Simulation summary

Fe2Ga3Al5 (P4/mmm) by DFT-r2SCAN => largest atom-resolved magnetic moment 1.83 μB, magnetisation μ$_{0M}$ 0.00 T, absolute spin polarisation at the Fermi level 0.00 %, lowest energy among non-FM spin configurations, referenced to FM -125 meV per magnetic atom
In$_{6}$B (P$\bar{3}$m1) by DFT-r2SCAN => calculated density 7.01 g/cc, cohesive energy of the solid 2.88 eV per atom, total density of states (TDOS) at E$_{F}$ 0.38 per eV per atom